Calculated properties

Q: What does r²SCAN+rVV10 give for a Ta atom (in C8H24N4Ta; bonded to 4 N, and to 2 O of the surface) of the adsorbed product of the step O-H* + Ta(NMe2)5 → O-Ta(NMe2)4* + HNMe2 on amorphous HfO2 with 6.7 OH per nm² (coverage 0.84 per nm²) (remark: one small patch, and a learned potential made the glass; the product may have lower forms)?
A: The smallest bonded Ta–N distance is 2.02 Å, the maximum bond distance r_max(Ta–N) is 2.25 Å, the min. Ta-O bond length (to surface) is 2.05 Å, the longest adsorbate–surface Ta–O bond is 2.12 Å and the height above the topmost non-hydrogen atom of the adsorbate-free surface is 0.8 Å.

Task: estimate the r²SCAN+rVV10 result for a Ta atom (bonded to 4 N, and to O of the surface) of intact adsorbed Ta(NtBu)(NEt2)3 on a-Al2O3 (7.2 OH/nm²) (coverage 0.45 per nm²) (remark: one small patch, and a learned potential made the glass; the surface is metastable, as it has a lower form; at best metastable, as a reacted form is lower).
Answer: smallest bonded Ta–N distance 1.84 Å, maximum bond distance r_max(Ta–N) 2.04 Å, r(Ta_ads–O_surf) 2.31 Å and height above the topmost non-hydrogen atom of the adsorbate-free surface 2.1 Å